Computed values

formula, system, functional, remark, quadrupole coupling C_Q of ⁷¹Ga [MHz]
amorphous InGaZnO4 generated with a cooling rate of 3 K/ps, "Ga atom (bonded to 5 O at 1.86 to 2.08 Å), sample 7, generated by quenching, no defect introduced", LAK on r2SCAN geometries, such values missed their lab check; a learned potential made the glass, 19.6